DFT results

[r²SCAN+rVV10] Cs2Sn2O3 [Pm-3m]: conduction-band density of states effective mass = 7.05 m0, smallest principal value of the conduction-band effective mass tensor = 1.21 m0, m*e along the heaviest axis = 1.21 m0, energy separation to the next conduction band at the CBM = 0.63 eV, hole DOS mass = 0.60 m0, lowest hole effective mass in any crystal direction = 0.65 m0
[r²SCAN+rVV10] PbI2 [Pnma]: conduction-band density of states effective mass = 1.59 m0, smallest principal value of the conduction-band effective mass tensor = 0.38 m0, m*e along the heaviest axis = 0.60 m0, energy separation to the next conduction band at the CBM = 0.29 eV, hole DOS mass = 4.63 m0, lowest hole effective mass in any crystal direction = 1.56 m0